Calculated properties

AlN (0001) face with adsorbed fluorine (F/top-layer Al atomic ratio = 0.75), surface Al atom (bonded to 3 N, and to Cl of the adsorbate; 1.8 Å below the adsorbate-free surface's top heavy atom; one of 2 alike) beside intact adsorbed SiH2Cl2, coverage = 1.00/nm2 | r2SCAN ΔSCF on r2SCAN+rVV10 geometries (remark: its lab check passed, but had no case like this; the slab has an unscreened polarization field; at best metastable, as a reacted form is lower; a bond of the surface opens) | final-state (screening) part of the Al 2p3/2 shift (relative to the substrate's own line): 0.10 eV